First-principles data

According to optB88-vdW//rev-vdW-DF2, the surface reaction MoO₂Br₂* + H* → MoO₂Br* + HBr* on the Si-terminated Mo₃Si(110) surface (remark: this method puts whole depositions too far uphill) has a ΔE_rxn (species adsorbed separately) of 1.00 eV. According to r2SCAN+rVV10//rev-vdW-DF2, adsorbed AlI₄ on the Al-terminated γ-TiAl(110) surface (remark: the same calculation in rev-vdW-DF2 missed its lab check; the slab's lower magnetic state isn't used) has a reaction energy of formation from solid aluminum, gaseous HI and gaseous H₂ of -6.09 eV. At the PBEsol ΔSCF on r2SCAN+rVV10 geometries level, a C atom (in C9H15Pt; bonded to 3 C and Pt) of the adsorbed product of the step Pt(MeCp)Me3 → C9H15Pt* + H* (Pt(MeCp)Me3 dissociates at a C-H bond of the ring's methyl) on bare Ir(111) (coverage 0.98 per nm²) (remark: not checked against measurements; the product may have lower forms) shows a core-level C 1s binding-energy shift (relative to C bonded to 3 C and Pt in gaseous Pt(MeCp)Me3, after adding the adsorbate-free surface's work function) of 0.11 eV. At the ωB97M-V//ωB97X-D3(BJ) level, the gas-phase dissociation AlMe2(O2CH)⁻ → AlMe2 + O2CH⁻ (remark: not checked against measurements; the ion is at best metastable) shows a 0 K dissociation energy of 2.46 eV. According to HSE06, tin replacing silicon (Sn_Si) in alpha-quartz silica (space group P3₂21) (charge -1, spin 1/2, about C1 symmetry, nucleus: O with 1 Si at 1.57 Å and 1 Sn at 1.99 Å, 1.99 Å from the atom with the most spin) (remark: a lower, rearranged state exists) has a p-orbital spin population in the atom's PAW sphere of 0.012 electrons. At the r2SCAN level, interstitial H in Al3Sc (space group Pm-3m) (another low site, H next to 3 Al and 1 Sc, 1.72 Å from the nearest ideal Al site) (remark: rough, from a coarse k-mesh) shows a defect relaxation volume of 3.8 Å³. According to r2SCAN, a vacancy of C in C (space group Fd-3m) (net spin 0 μB at charge +2 and 1 μB at charge +1) (remark: one charge would lose its carrier to a band) has a mass-weighted displacement ΔQ between charge states +2 and +1 of 0.32 amu^½ Å and a largest atom displacement on changing charge state, +2/+1 of 0.03 Å. According to ωB97M-V//ωB97X-D3(BJ), gaseous Mn(EtCp) (name: (ethylcyclopentadienyl)manganese) has an ionisation energy (vertical) of 6.67 eV and an IE_ad of 6.42 eV. At the RPBE on rescaled r2SCAN geometries level, a fluorine interstitial defect (Fᵢ) in tetragonal copper dialuminide (CuAl₂) (space group I4/mcm) (ground-state configuration, F adjacent to 2 Al, F₂ gas as the F reservoir) (remark: not checked against measurements) shows an energy of solution ΔE_sol (ZPE not included) of -2.66 eV and a heat of solution with the ZPE correction calculated in r2SCAN of -2.63 eV. At the r2SCAN with HSE06 band edges level, an arsenic interstitial defect (Asᵢ) in beta-gallium oxide (remark: a lower state may be missing) shows a no-phonon line energy for hole trapping by the defect in charge state +1 of 2.61 eV, a d_FC (hole capture, initial charge state +1) of 1.51 eV, a mean energy of the phonons coupled to hole capture by a centre of charge +1 of 42 meV, a lower bound on the Huang–Rhys factor S for hole capture in charge state +1 of 35.6, a classical NMP hole-capture barrier (initial charge state +1) of 0.20 eV and a spectral width of the emission at T = 300 K (h⁺ capture, initial q = +1) of 0.72 eV. According to r2SCAN on HSE06 geometries, a hydrogen interstitial defect (Hᵢ) in sinoite (disilicon dinitride oxide) (charge 0, spin 1/2, about Cs symmetry, nucleus: Si with 1 O at 1.62 Å and 3 N at 1.72 to 1.73 Å, 2.87 Å from the atom with the most spin, mean of 2 alike) (remark: this charge is never the stable one) has a spin density integrated over the atom's Voronoi cell of -0.001 electrons. According to r2SCAN, hexagonal vanadium nitride (VN) (space group P-6m2) has a formation energy of -1.3 eV/atom. Experiment gives VN (face centred cubic, Fm-3m) a formation enthalpy of -218 kJ/mol. At the B3LYP-D4/C-PCM level, the second transition state in the aqueous cleavage of the Si-O bond of Si(CH3)(OH)2-OSiH3 (a cluster model of a low-k organosilicate) by acid hydrolysis with H3O⁺ (3 further explicit waters, etchant at 1 mol/L, associative path; at this point: Si-O breaks and H transfer) shows a length of the Si–O bond to the leaving group of 2.107 Å and an absolute value of the imaginary frequency of 503 cm⁻¹. At the HSE06 on r2SCAN geometries level, the 18 In atoms in a-InGaZnO (In:Ga:Zn = 1:1:2) (pristine structure from quench run 6) (remark: such values missed their lab check, which had only other elements; a learned potential made the glass) shows an average absolute nuclear quadrupole coupling constant C_Q of ¹¹⁵In across all sites of 210 MHz, a mean absolute value of C_Q (e²qQ/h) for ¹¹⁵In in the 8 InO5 polyhedra of 234 MHz and a mean absolute value of C_Q (e²qQ/h) for ¹¹⁵In in the 10 InO6 polyhedra of 192 MHz. According to ωB97X-D3(BJ), gaseous Sn(SH)2⁺ (doublet, cation of: bis(sulfanyl)tin) has a Hirshfeld charge on Sn of 0.72 e, a Hirshfeld fragment charge per hydrosulfido ligand of 0.14 e, a Sn Hirshfeld spin population of 0.54 and a Hirshfeld spin population on each sulfanyl ligand of 0.23. At the RPBE on r2SCAN+rVV10 geometries level, one Au atom on free-standing pristine monolayer 1H-MoS2, at 2% biaxial tension (remark: not checked against measurements) shows an energy barrier for passing through the monolayer from the landing site of 5.31 eV.